At the RPBE ΔSCF on r2SCAN+rVV10 geometries level, a C atom (in C8H8O2Ru; bonded to 2 H and 2 C; one of 2 alike) of reacted tricarbonyl(1,3-cyclohexadiene)ruthenium (split into C8H8O2Ru (on Cu) and CO (on Cu)) on uncovered (111) face of copper (coverage 1.14 per nm²) (remark: its lab check passed, but had no case like this; other products may be lower; the hole is probably overscreened in this small cell; a charge-transfer final state, so the main line may lie higher) shows a core-level C 1s binding energy (from the Fermi level, calibrated to one measured line) of 284.93 eV.
At the RPBE ΔSCF on r2SCAN+rVV10 geometries level, a C atom (in C14H17Ru; bonded to 3 C and Ru; C-C 1.43 to 1.50 Å, C-Ru 2.17 Å) of the adsorbed product of the step Ru(EtCp)2 → C14H17Ru* + H* (Ru(EtCp)2 dissociates at a C-H bond of an ethyl's CH3) on bare Ru(0001) (coverage 0.99 per nm²) (remark: its lab check passed, but had no case like this; the product may have lower forms; the hole is probably overscreened in this small cell; a charge-transfer final state, so the main line may lie higher) shows a core-level C 1s binding energy (from the Fermi level, calibrated to one measured line) of 285.42 eV.
According to PBEsol ΔSCF on r2SCAN+rVV10 geometries, a C atom (in C6H6N; bonded to 2 C and N) of the adsorbed product of the step OH* + aniline → NHPh* + H2O on amorphous SiO2 bearing 4.1 OH groups per square nanometer (coverage 0.69 per nm²) (remark: its lab check passed, but had no case like this; one small patch, and a learned potential made the glass; the surface is metastable, as it has a lower form; the product may have lower forms) has a core-level C 1s binding energy (from the vacuum level of the adsorbate-free surface, calibrated to one measured line) of 291.35 eV.
At the r2SCAN ΔSCF on r2SCAN+rVV10 geometries level, a C atom (bonded to 3 H and C; one of 4 alike) of intact adsorbed SiH3(NiPr2) on clean RuAl(110) slab (coverage 1.00 per nm²) (remark: its lab check passed, but had no case like this; at best metastable, as a reacted form is lower; the hole is probably overscreened in this small cell) shows a core-level C 1s binding energy (from the Fermi level, calibrated to one measured line) of 284.86 eV.